Calculated properties

Within PBEsol, the (110) surface plane of Co2 Fe1 Ga1 (Fm-3m) (8.0 Å film) is found to have a net magnetic moment μ of 1.22 μB per atom.

Within HSE06, Ba3 Mn1 N3 (P6_3/m) is found to have a net magnetic moment μ of 0.12 μB per atom.

A (0001) slab of Eu1 Hg3 (about 8 Å thick) was studied in r2SCAN (remark: not the ground state), where its net magnetic moment μ equals 1.83 μB per atom.

The (11-20) surface plane of NiAs-type CoSb (P6_3/mmc) (5.7 Å film) was studied in HISS, where its net magnetic moment μ equals 0.64 μB per atom.

Within r2SCAN, a (0001) slab of Hf1 Nb2 Ta2 (about 10 Å thick (on the ordered crystal's own axes), with Ti for the outermost Ta) is found to have a net magnetic moment μ of 0.57 μB per atom.

Within MS-PBEl, Au3 V1 (P6_3/mmc) (remark: not the ground state) is found to have a net magnetic moment μ of 0.71 μB per atom.

Within r2SCAN, Co6 Ta1 Ti1 (Cmmm) (remark: doubtful) is found to have a net magnetic moment μ of 0.85 μB per atom.

The (100) surface plane of Al4 Cr3 (I4/mmm) (4.5 Å film) was studied in MVS (remark: doubtful), where its net magnetic moment μ equals 0.96 μB per atom.

Within MS-B86bl, the (110) surface plane of Cr1 N5 Ti2 Zr2 (I4mm) (8.7 Å film) (remark: not the ground state) is found to have a net magnetic moment μ of 0.27 μB per atom.

Within r2SCAN, the (10-10) surface plane of Co1 Rh2 (P-3m1) (9.1 Å film) is found to have a net magnetic moment μ of 0.88 μB per atom.

Within HSE06, Rb4IrO4 (C2/m) (remark: doubtful: two programs disagree under PBEsol) is found to have a net magnetic moment μ of 0.33 μB per atom.

A (001) slab of F3 Ir2 O2 (about 11 Å thick (on the ordered crystal's own axes), with Cl for the outermost F) was studied in r2SCAN, where its net magnetic moment μ equals 0.13 μB per atom.

Within PBEsol, Ag7 Au1 Cu2 Mn1 (Cm) is found to have a net magnetic moment μ of 0.37 μB per atom.

Within HSE12s, the (100) surface of LaTiGe (P4/nmm) (6.2 Å film) (remark: doubtful) is found to have a net magnetic moment μ of 0.27 μB per atom.

A 2D form of Mn1 O4 Pd1 (C2/m) (2 layers) was studied in r2SCAN+rVV10 (remark: not the ground state), where its net magnetic moment μ equals 0.50 μB per atom.

Within PBEsol, the (110) surface plane of elpasolite K2NaCrF6 (11.7 Å film) is found to have a net magnetic moment μ of 0.30 μB per atom.